Simulation summary

MnCr$_{3}$Ta$_{2}$ [R$\bar{3}$m, #166] by MACE-MPA-0 (machine-learned potential) → Voigt–Reuss–Hill shear modulus 71.72 GPa, VRH Young's modulus 195.3 GPa, c$_{11}$ 344.1 GPa, c$_{12}$ 190.7 GPa, c$_{13}$ 178.8 GPa, c$_{33}$ 337.2 GPa
AgCu$_{3}$Nb$_{6}$ [Amm2, #38] by PET-OMat-S (machine-learned potential) → Voigt–Reuss–Hill shear modulus 52.33 GPa, VRH Young's modulus 141.1 GPa, highest zone-center phonon frequency of the computed cell 239.2 1/cm, mixing energy relative to Nb$_{3}$Cu$_{2}$ and Nb$_{3}$Ag$_{2}$ in the I4/mmm structure 14.93 meV atom⁻¹, Poisson's ratio (Voigt–Reuss–Hill average) 0.348, longitudinal acoustic velocity (polycrystalline average) 5.113 km/s
V2Fe [Cmcm] by MACE-MPA-0 (machine-learned potential) → Voigt–Reuss–Hill shear modulus 75.05 GPa, VRH Young's modulus 199.4 GPa, Poisson's ratio (Voigt–Reuss–Hill average) 0.329, longitudinal acoustic velocity (polycrystalline average) 6.467 km/s, transverse elastic wave velocity in the polycrystal 3.267 km/s, θ$_{D}$^el 470.9 K
Pb$_{2}$CdSe$_{3}$ [P$\bar{3}$m1, #164] by vdW-DF-C09 → Voigt–Reuss–Hill shear modulus 25.25 GPa, VRH Young's modulus 66.19 GPa, c$_{11}$ 90.05 GPa, c$_{12}$ 41.63 GPa, c$_{13}$ 45.80 GPa
Sr$_{5}$BaS$_{2}$Se$_{4}$ [C2/m, #12] by PET-OMAD-S (machine-learned potential) → Voigt–Reuss–Hill shear modulus 27.21 GPa, VRH Young's modulus 67.97 GPa, highest zone-center phonon frequency of the computed cell 196.1 1/cm, mixing energy relative to Ba$_{3}$SSe$_{2}$ and Sr$_{3}$SSe$_{2}$ in the Immm structure 8.694 meV atom⁻¹, Poisson's ratio (Voigt–Reuss–Hill average) 0.249, longitudinal acoustic velocity (polycrystalline average) 4.268 km/s
GeSi3C3Sn [Amm2] by PET-OMat-S (machine-learned potential) → Voigt–Reuss–Hill shear modulus 88.16 GPa, VRH Young's modulus 216.1 GPa, Poisson's ratio (Voigt–Reuss–Hill average) 0.226, empirical-model Hv 13.31 GPa, longitudinal acoustic velocity (polycrystalline average) 7.411 km/s, transverse elastic wave velocity in the polycrystal 4.411 km/s
ordered IrBiSe$_{0.5}$S$_{0.5}$ [P2$_{1}$, #4] by PBEsol → Voigt–Reuss–Hill shear modulus 75.43 GPa, VRH Young's modulus 191.8 GPa, highest zone-center phonon frequency of the computed cell 311.5 1/cm, mixing energy relative to IrBiSe and IrBiS in the P213 structure 10.27 meV atom⁻¹, Poisson's ratio (Voigt–Reuss–Hill average) 0.272, longitudinal acoustic velocity (polycrystalline average) 4.367 km/s
AlYO$_{3}$ [P6$_{3}$cm, #185] by PBEsol → Voigt–Reuss–Hill shear modulus 89.43 GPa, VRH Young's modulus 229.5 GPa, c$_{11}$ 246.2 GPa, c$_{12}$ 110.4 GPa, c$_{13}$ 142.3 GPa, c$_{33}$ 341.7 GPa
Al$_{2}$PtMo [P4/mmm, #123] by HISS (remark: doubtful: differences from other cells or methods may come from unequal k-meshes, smearings or other settings) → Voigt–Reuss–Hill shear modulus 95.18 GPa, VRH Young's modulus 247.5 GPa, c$_{11}$ 326.8 GPa, c$_{12}$ 172.2 GPa, c$_{13}$ 137.6 GPa, c$_{33}$ 310.8 GPa
ordered Mg$_{0.25}$Cd$_{0.5}$Hg$_{0.25}$Se [Pmm2, #25] by PET-OMAD-S+D3(BJ) (machine-learned potential) → Voigt–Reuss–Hill shear modulus 12.53 GPa, VRH Young's modulus 34.90 GPa, Poisson's ratio (Voigt–Reuss–Hill average) 0.392, longitudinal acoustic velocity (polycrystalline average) 3.460 km/s, transverse elastic wave velocity in the polycrystal 1.456 km/s, θ$_{D}$^el 163.6 K
SrPbAlTaO6 [F-43m] by MACE-MPA-0 (machine-learned potential) → Voigt–Reuss–Hill shear modulus 89.52 GPa, VRH Young's modulus 227.0 GPa, highest zone-center phonon frequency of the computed cell 781.9 1/cm, Poisson's ratio (Voigt–Reuss–Hill average) 0.268, longitudinal acoustic velocity (polycrystalline average) 5.932 km/s, transverse elastic wave velocity in the polycrystal 3.340 km/s
GaZn$_{2}$AgS$_{4}$ [I$\bar{4}$2m, #121] by SevenNet-0 (machine-learned potential) → Voigt–Reuss–Hill shear modulus 23.63 GPa, VRH Young's modulus 63.08 GPa, c$_{11}$ 86.32 GPa, c$_{12}$ 54.64 GPa, c$_{13}$ 52.97 GPa, c$_{33}$ 78.99 GPa
CaMgO$_{2}$ [Pmmn, #59] by PBEsol → Voigt–Reuss–Hill shear modulus 89.39 GPa, VRH Young's modulus 218.9 GPa, Poisson's ratio (Voigt–Reuss–Hill average) 0.225, longitudinal acoustic velocity (polycrystalline average) 8.512 km/s, transverse elastic wave velocity in the polycrystal 5.074 km/s
Sn$_{6}$SiO$_{8}$ [F$\bar{4}$3m, #216] by PBEsol → Voigt–Reuss–Hill shear modulus 21.29 GPa, VRH Young's modulus 54.71 GPa, c$_{11}$ 61.54 GPa, c$_{12}$ 32.87 GPa, c$_{44}$ 27.75 GPa
B$_{5}$P$_{2}$AsBi$_{2}$ [C2, #5] by PET-OMat-S (machine-learned potential) → Voigt–Reuss–Hill shear modulus 96.58 GPa, VRH Young's modulus 226.2 GPa, highest zone-center phonon frequency of the computed cell 712.3 1/cm, Poisson's ratio (Voigt–Reuss–Hill average) 0.171, longitudinal acoustic velocity (polycrystalline average) 6.073 km/s, transverse elastic wave velocity in the polycrystal 3.826 km/s
SnAl$_{2}$O$_{5}$ [Cmcm, #63] by rigid-ion Morse (force field) → Voigt–Reuss–Hill shear modulus 84.67 GPa, VRH Young's modulus 221.1 GPa, Poisson's ratio (Voigt–Reuss–Hill average) 0.306, longitudinal acoustic velocity (polycrystalline average) 7.893 km/s, transverse elastic wave velocity in the polycrystal 4.174 km/s, θ$_{D}$^el 628.6 K